{"compound": "CZn₄", "space_group": "Pm3̄m", "method": "r²SCAN", "D(E) averaged from about 0.2 eV below to about 0.2 eV above E_F [states/eV per atom]": 0.308}
{"compound": "MnCr", "space_group": "P4/nmm", "method": "LDA", "D(E) averaged from about 0.2 eV below to about 0.2 eV above E_F [states/eV per atom]": 1.286, "⟨v_F⟩ [10⁵ m/s]": 2.478}
{"compound": "CsCl-type CoSi", "space_group": "Pm-3m", "system": "-4.5% biaxial strain in the (001) plane, other dimensions held", "method": "LDA", "D(E) averaged from about 0.2 eV below to about 0.2 eV above E_F [states/eV per atom]": 0.821, "⟨v_F⟩ [10⁵ m/s]": 2.927, "spin polarization near the Fermi level [%]": -23.25, "largest atomic spin magnetic moment [μB]": 0.224}
{"compound": "Hf₄MgN₂Te", "space_group": "P6̄m2", "method": "LDA", "D(E) averaged from about 0.2 eV below to about 0.2 eV above E_F [states/eV per atom]": 0.478}
{"compound": "Ba2MgCd4Al3", "space_group": "P-4m2", "method": "r²SCAN", "D(E) averaged from about 0.2 eV below to about 0.2 eV above E_F [states/eV per atom]": 0.560}
{"compound": "Ni₂RuSi₂", "space_group": "I4/mmm", "method": "rSCAN", "D(E) averaged from about 0.2 eV below to about 0.2 eV above E_F [states/eV per atom]": 0.416}
{"compound": "Co₄FeSn₅", "space_group": "P4/mmm", "system": "on the lattice of FeCo4Ga5", "method": "r²SCAN", "D(E) averaged from about 0.2 eV below to about 0.2 eV above E_F [states/eV per atom]": 0.715}
{"compound": "Bi₂MgSn₂", "space_group": "R3̄m", "method": "HSE06", "D(E) averaged from about 0.2 eV below to about 0.2 eV above E_F [states/eV per atom]": 0.288}
{"compound": "Ge₃Pb₄Sn", "space_group": "Cmm2", "system": "+3% biaxial strain in the (100) plane, other dimensions held", "method": "r²SCAN", "D(E) averaged from about 0.2 eV below to about 0.2 eV above E_F [states/eV per atom]": 0.287, "mean in-plane normal stress in the tension-positive convention [GPa]": 2.261}
{"compound": "Hg₄Pd₂Y₃", "space_group": "C2/m", "method": "LDA", "D(E) averaged from about 0.2 eV below to about 0.2 eV above E_F [states/eV per atom]": 0.509}
{"compound": "Co₃NiS₆", "space_group": "R3̄", "method": "r²SCAN", "D(E) averaged from about 0.2 eV below to about 0.2 eV above E_F [states/eV per atom]": 0.503}
{"compound": "AmClO", "space_group": "P4/nmm", "system": "+0.75% uniaxial strain along [110]", "method": "PBEsol", "remark": "doubtful", "D(E) averaged from about 0.2 eV below to about 0.2 eV above E_F [states/eV per atom]": 1.583, "spin polarization near the Fermi level [%]": 100}